DFT results

Task: estimate the DFT-LDA result for AlVAs2I2 (Amm2, orthorhombic) (uniaxially strained by +3% along [100], zero transverse strain).
Answer: theoretical energy band gap 0.00 eV

Q: What does GGA-PBE give for monoclinic InGaO3?
A: The theoretical energy band gap is 1.74 eV.
Measurements on it find a band gap of 3.3 eV (β-Ga2O3 type, approximate).

Q: What does rSCAN give for a sheet of GaTe (+1.5% uniaxial strain along the shortest lattice vector, other dimensions fixed)?
A: The theoretical energy band gap is 1.71 eV.

Q: What does r²SCAN give for Ta3WMo4N4 (P4mm, tetragonal) (-1.5% equibiaxial strain in (001))?
A: The theoretical energy band gap is 0.00 eV.

Q: What does HSE06@PBE give for Pb2ZrSnO6 (R3m, rhombohedral) (under an applied pressure of 7.5 GPa)?
A: The theoretical energy band gap is 4.03 eV.

Q: What does PBEsol0 give for CsPbClI2 (Pmmm, orthorhombic)?
A: The theoretical energy band gap is 3.71 eV.

Task: estimate the GGA-PBE result for HfZrPd2Al2 (P-62m, hexagonal) (lattice fixed to that of HfZrNi2Al2).
Answer: theoretical energy band gap 0.00 eV

Task: estimate the WC result for GeZrO4 (Cmmm, orthorhombic) ([010] axis strained uniaxially by +1%).
Answer: theoretical energy band gap 1.16 eV

Q: What does PBE0@PBE give for AgLi7O4 (R-3m, rhombohedral)?
A: The theoretical energy band gap is 4.15 eV.

Task: estimate the GW (G0W0@PBE) result for LiAlF4 (Cmmm, orthorhombic).
Answer: theoretical energy band gap 12.13 eV

Task: estimate the HSE06@PBE result for CdS (F-43m) (on the lattice of CdSe).
Answer: theoretical energy band gap 1.56 eV
In the lab, unstrained CdS (hexagonal (greenockite)) shows a band gap of 2.42 eV (direct).

Q: What does revPBE give for CsRbPtCl6 (F-43m, cubic) (under an applied pressure of 1.5 GPa)?
A: The theoretical energy band gap is 1.83 eV.